Calculated properties

ferroelectric BaAl₂O₄(10-10) surface, outermost layer Ba₄O₄, subsurface O, from the bulk band edges by HSE06 → IP 5.83 eV